- In2GaSb3 [P3m1]: SevenNet-l3i5 (machine-learned potential) shear modulus (Hill average) 13.73 GPa, Young's modulus (Hill average) 36.40 GPa, elastic constant C11 56.63 GPa, elastic constant C12 26.95 GPa, elastic constant C13 22.83 GPa, elastic constant C33 54.15 GPa
- Zn2Sn3O8 [C2/m], at 1.5 GPa: PBE+D3(BJ) mean electron mass 0.21 electron masses